First-principles data

At the r2SCAN+rVV10 level, SrCdSb$_{2}$ (space group C2/m) shows a volume of 29.4 Å³/atom.